| formula | case | method | remark | ⁶⁷Zn NMR quadrupolar coupling parameter C_Q [MHz] |
|---|---|---|---|---|
| amorphous multicomponent oxide with In, Ga and Zn cations in a mole ratio of 2:1:2 | Zn atom (bonded to 4 O at 1.93 to 2.05 Å), pristine, quenched model 4 | LAK on r²SCAN geometries | such values missed their lab check; a learned potential made the glass; the sign means little, as η is near 1 | 17.6 |